Calculated properties

compound & symmetry & system & theory & remark & result \\
\hline
NbFrOBr4 & No. 5 & V_{Fr}^0, 35-site supercell, all Δμ = 0 relative to the elemental phases & r2SCAN meta-GGA & - & formation energy E_f 4.74 eV \\
ordered YP0.75Sb0.25 & No. 65 & - & HSE06 hybrid DFT & - & calculated band gap E_g 0.00 eV \\
ordered Tl2S0.5Se0.5 (010) surface & No. 12 & 6.5 Å thin film & vdW-DF2 & doubtful: it includes the strain energy of another functional's geometry & specific surface energy 0.25 J/m2 \\
AlCdCl4 & No. 2 & 2D sheet, 1 ML & mBEEF & - & VBM depth below vacuum 6.92 eV \\
NbTiHfSi6 & No. 8 & V_{Si}^0 (next to 4 Hf, 4 Si and 1 Ti), 36-site supercell, all Δμ = 0 relative to the elemental phases & SevenNet-0 (machine-learned potential) & - & formation energy E_f 1.15 eV \\
IrScBaO6 (11-20) surface & No. 149 & 10.6 Å thin film & r2SCAN meta-GGA & - & CBM depth below vacuum 5.01 eV \\
Pt6AuCu5 & Immm & neutral Cu vacancy (site 2 of 3), 36-atom cell, from the pure elements & MACE-MPA-0 (machine-learned potential) & - & formation energy E_f 1.44 eV \\
LaCo2Ga5 & Immm & (100) surface, 7.9 Å film & DFT (PBEsol) & - & specific surface energy 1.44 J/m2 \\
Li3Al2GaO6 & Cm & - & AFQMC & - & cohesive energy E_c 5.127 eV atom⁻¹ \\
GaAl5AsP5 & No. 146 & - & GFN1-xTB (tight binding) & - & volume 21.6 Å³/atom \\
ZrSnS2Se2 & No. 2 & - & r2SCAN+D3(BJ) & - & unit-cell parameter a 3.718 Å; unit-cell edge length b 6.504 Å; unit-cell edge length c 7.167 Å; theoretical density 4.832 g/cm³; mean nearest-neighbor separation 2.618 Å; average distance from Zr to its 6 nearest neighbors 2.655 Å \\
Ni7Cr & No. 187 & Co_{Ni} (site 3 of 3), 1 out of 21 & HISS & - & DOS near E_F (about ±0.4 eV) 0.270 states/eV per atom; spin polarisation near the Fermi level 6.60 %; maximum spin magnetic moment on a single atom 3.500 Bohr magnetons \\